At the r²SCAN level, BiAuAs6P8 (Pnma, #62) (temperature: 300) shows a four-phonon scattering rate of heat-carrying phonons normalized to their total rate at room temperature (Boltzmann equation, r2SCAN functional) of 18 % and a phonon mean free path at 50% cumulative lattice thermal conductivity at room temperature (BTE, r2SCAN) of 5.0 nm. At the r²SCAN level, CdCsSb (P63/mmc, #194) (temperature: 300) shows a four-phonon scattering rate of heat-carrying phonons normalized to their total rate at room temperature (Boltzmann equation, r2SCAN functional) of 23 % and a phonon mean free path at 50% cumulative lattice thermal conductivity at room temperature (BTE, r2SCAN) of 12.0 nm. According to r²SCAN, GaCaF5 (C2/c, #15) (temperature: 300) has a four-phonon scattering rate of heat-carrying phonons normalized to their total rate at room temperature (Boltzmann equation, r2SCAN functional) of 29 % and a phonon mean free path at 50% cumulative lattice thermal conductivity at room temperature (BTE, r2SCAN) of 3.4 nm. At the r²SCAN level, TaAlO4 (I41md, #109) (temperature: 300) shows a four-phonon scattering rate of heat-carrying phonons normalized to their total rate at room temperature (Boltzmann equation, r2SCAN functional) of 5 % and a phonon mean free path at 50% cumulative lattice thermal conductivity at room temperature (BTE, r2SCAN) of 40.1 nm. At the r2SCAN+D4 level, NbOCl2 (C2, #5) (temperature: 300) shows a four-phonon scattering rate of heat-carrying phonons normalized to their total rate at room temperature (Boltzmann equation, r2SCAN functional) of 14 % and a phonon mean free path at 50% cumulative lattice thermal conductivity at room temperature (BTE, r2SCAN) of 19.1 nm. According to r²SCAN, ZrNaCsF6 (F-43m, #216) (temperature: 300) has a four-phonon scattering rate of heat-carrying phonons normalized to their total rate at room temperature (Boltzmann equation, r2SCAN functional) of 22 % and a phonon mean free path at 50% cumulative lattice thermal conductivity at room temperature (BTE, r2SCAN) of 17.6 nm. According to r²SCAN, Ga2CuGe2P5 (C2, #5) (temperature: 300) has a four-phonon scattering rate of heat-carrying phonons normalized to their total rate at room temperature (Boltzmann equation, r2SCAN functional) of 9 % and a phonon mean free path at 50% cumulative lattice thermal conductivity at room temperature (BTE, r2SCAN) of 379.5 nm. At the r²SCAN level, Zr3GeO8 (P-43m, #215) (temperature: 300) shows a four-phonon scattering rate of heat-carrying phonons normalized to their total rate at room temperature (Boltzmann equation, r2SCAN functional) of 5 % and a phonon mean free path at 50% cumulative lattice thermal conductivity at room temperature (BTE, r2SCAN) of 24.2 nm. At the r2SCAN+rVV10 level, Zr2CaI4Cl2 (P-3m1, #164) (temperature: 300) shows a four-phonon scattering rate of heat-carrying phonons normalized to their total rate at room temperature (Boltzmann equation, r2SCAN functional) of 8 % and a phonon mean free path at 50% cumulative lattice thermal conductivity at room temperature (BTE, r2SCAN) of 43.4 nm. At the r2SCAN+rVV10 level, BaCsI3 (Pnma, #62) (temperature: 300) shows a four-phonon scattering rate of heat-carrying phonons normalized to their total rate at room temperature (Boltzmann equation, r2SCAN functional) of 10 % and a phonon mean free path at 50% cumulative lattice thermal conductivity at room temperature (BTE, r2SCAN) of 10.2 nm. According to r²SCAN, WMg2Ca2Sb2O12 (C2/m, #12) (temperature: 300) has a four-phonon scattering rate of heat-carrying phonons normalized to their total rate at room temperature (Boltzmann equation, r2SCAN functional) of 4 % and a phonon mean free path at 50% cumulative lattice thermal conductivity at room temperature (BTE, r2SCAN) of 28.9 nm. According to r²SCAN, GaTlBr2F2 (P4/mmm, #123) (temperature: 300) has a four-phonon scattering rate of heat-carrying phonons normalized to their total rate at room temperature (Boltzmann equation, r2SCAN functional) of 22 % and a phonon mean free path at 50% cumulative lattice thermal conductivity at room temperature (BTE, r2SCAN) of 3.0 nm. According to r²SCAN, VCs2SbO6 (P21/m, #11) (temperature: 300) has a four-phonon scattering rate of heat-carrying phonons normalized to their total rate at room temperature (Boltzmann equation, r2SCAN functional) of 25 % and a phonon mean free path at 50% cumulative lattice thermal conductivity at room temperature (BTE, r2SCAN) of 3.5 nm. According to r²SCAN, LuNaGe (F-43m, #216) (temperature: 300, grain: 50) has a four-phonon scattering rate of heat-carrying phonons normalized to their total rate at room temperature (Boltzmann equation, r2SCAN functional) of 6 %, a phonon mean free path at 50% cumulative lattice thermal conductivity at room temperature (BTE, r2SCAN) of 401.7 nm and a bulk-normalised phonon thermal conductivity κph/κph,bulk at grain size d = 50 nm and T = 300 K (r2SCAN) of 22 %.